Simulation summary

formula & symmetry & method & density of states within about 0.4 eV of the Fermi level [states/eV per atom] \\
\hline
HfTi2TaSi8 & Pm, no. 6 & DFT-PBEsol & 0.369 \\